DFT results

## Sc4TiAl3 (P4/mmm, #123)
DFT-r2SCAN results
mean Bader basin volume (Sc): 13.1 Å³
mean Bader basin volume (Ti): 21.2 Å³
mean Bader basin volume (Al): 28.4 Å³

## AgScPaS4 (Imma, #74)
DFT-r2SCAN results
formation energy: -1.63 eV/atom